We ran LAK on r2SCAN geometries on a Ga atom (neighbours O at 1.80, 1.85 and 1.90 Å; nearest metal Zn at 2.87 Å; 3.84 Å from the defect) with the most spin in its sphere at an O vacancy holding one H (charge 0; as H on metal; the missing O was bonded to 1 Ga and 3 Zn; nearest metals Ga at 1.6 Å, Zn at 1.8 Å, Zn at 2.2 Å, Zn at 3.7 Å and Zn at 3.8 Å) in amorphous InGaZnO4 of low density (4.75 g/cm³) (remark: not checked against measurements; a learned potential made the glass; the isotropic part lacks core polarization; this form is never the stable one in HSE06) and found that its isotropic ⁶⁹Ga hyperfine coupling is 1703 MHz, its principal ⁶⁹Ga hyperfine value (smallest in size) is 1636 MHz, its principal ⁶⁹Ga hyperfine value (middle in size) is 1640 MHz and its principal ⁶⁹Ga hyperfine value (largest in size) is 1833 MHz. We ran DFT (r2SCAN) on a Ga atom (neighbours O at 1.86, 1.86 and 1.92 Å; nearest metal Ga at 2.76 Å; 2.95 Å from the defect) with the most spin in its sphere at an O vacancy holding one H (charge 0; as H on metal; the missing O was bonded to 3 Ga; nearest metals Ga at 1.9 Å, Ga at 2.0 Å, Ga at 3.0 Å, Ga at 3.0 Å and Ga at 3.0 Å) in amorphous-phase Ga2O3 (remark: not checked against measurements; a learned potential made the glass; this method's Ga and In couplings were 30 to 70% too small in two measured radicals; the isotropic part lacks core polarization; this form is never the stable one in HSE06) and found that its isotropic ⁶⁹Ga hyperfine coupling is 3416 MHz, its principal ⁶⁹Ga hyperfine value (smallest in size) is 3342 MHz, its principal ⁶⁹Ga hyperfine value (middle in size) is 3345 MHz and its principal ⁶⁹Ga hyperfine value (largest in size) is 3561 MHz.